Calculated properties

| compound | symmetry | case | functional | remark | strain averaged over the two transverse directions [%] |
|---|---|---|---|---|---|
| hexagonal BN | - | -3% uniaxial strain along [1-100] | rev-vdW-DF2 | - | 0.241 |
| GaAlO3 (gallium aluminum oxide) | R3c | +1.5% uniaxial strain along [0001] | DFT-PBEsol | - | -0.303 |
| beta-NaS | - | -1% uniaxial strain along [0001] | DFT-PBE | - | 0.122 |
| Cd3Zn3Se2Te4 | P3m1 | +1% uniaxial strain along [1-100] | DFT-PBE | - | -0.298 |
| CoPd | R-3m | -1% uniaxial strain along [0001] | DFT-PBEsol | - | 0.246 |
| W2S3Te | P3m1 | -2.4% uniaxial strain along [1-100] | PBE+D3(BJ) | - | 0.403 |
| TlLuS2 (thallium lutetium sulfide) | R-3m | -1% uniaxial strain along [0001] | DFT-PBEsol | - | 0.290 |
| GeScSbSe4 | I-4m2 | -2.4% uniaxial strain along [001] | DFT-PBEsol | - | 0.172 |
| NaCuSe | P4/nmm | -1.2% uniaxial strain along [110] | DFT-PBEsol | doubtful | 0.473 |
| In7P5As2 | R3m | -1.2% uniaxial strain along [0001] | DFT-PBEsol | - | 0.288 |
| InAl3C3 (indium aluminum carbide) | P-6m2 | +0.75% uniaxial strain along [1-100] | DFT-PBEsol | - | -0.252 |
| VAlO3 (vanadium aluminum oxide) | R32 | +3% uniaxial strain along [11-20] | DFT-PBEsol | - | -0.929 |
| Ba2SrTi3O9 | P-3m1 | -2% uniaxial strain along [11-20] | DFT-PBE | - | 0.475 |
| Li4AsH | I41/a | -2.25% uniaxial strain along [001] | DFT-PBEsol | - | 0.696 |
| Y2InN3 (yttrium indium nitride) | P-3m1 | -2% uniaxial strain along [0001] | DFT (LDA) | - | 0.470 |
| CuO (copper oxide) | P42/mmc | -0.75% uniaxial strain along [001] | DFT-PBE | - | 0.327 |
| Sr3MgPtO6 (strontium magnesium platinum oxide) | R-3c | -1.6% uniaxial strain along [1-100] | DFT-PBE | - | 0.421 |
| Cs4NaLiSb2Cl12 | I4/mmm | -1% uniaxial strain along [001] | DFT-PBEsol | - | 0.246 |
| NbWSe2Te2 | P3m1 | +3.6% uniaxial strain along [1-100] | rev-vdW-DF2 | - | -0.736 |
| ordered Ga0.5Al0.5Bi | P3m1 | -1.5% uniaxial strain along [0001] | DFT-PBEsol | - | 0.326 |
| Pb3SnSeTe3 | P4/mmm | -1% uniaxial strain along [110] | DFT-PBEsol | - | 0.044 |
| ordered In0.75Ga0.25Se | P3m1 | -1.5% uniaxial strain along [1-100] | PBE+D3(BJ) | - | 0.370 |
| Co2AgAu | P-6m2 | +2.25% uniaxial strain along [1-100] | DFT-PBEsol | - | -0.799 |
| TaMoSe4 (tantalum molybdenum selenide) | P-6m2 | -1.2% uniaxial strain along [1-100] | PBE+D3(BJ) | - | 0.248 |
| CuPt-ordered GaP0.5As0.5 | - | +1.6% uniaxial strain along [0001] | DFT-PBE | - | -0.260 |
| Ga4N2PAs | P3m1 | +1.5% uniaxial strain along [0001] | DFT-PBE | - | -0.343 |
| FeF2 (iron fluoride) | P42/mnm | -1% uniaxial strain along [110] | DFT-PBEsol | not the ground state | 0.397 |
| BePbSTe | R3m | +2.4% uniaxial strain along [11-20] | rev-vdW-DF2 | - | -1.022 |
| Nb2Mo2SSe7 | P3m1 | -0.8% uniaxial strain along [1-100] | PBE+D3(BJ) | - | 0.170 |
| TaW3S6Te2 | P3m1 | +0.75% uniaxial strain along [1-100] | PBE+D3(BJ) | - | -0.205 |
| EuMnCoAs2 (europium manganese cobalt arsenide) | I-4m2 | +1.2% uniaxial strain along [110] | DFT-PBEsol | - | -0.431 |
| ordered InP0.875As0.125 | R3 | -3.6% uniaxial strain along [0001] | DFT-r2SCAN | - | 0.984 |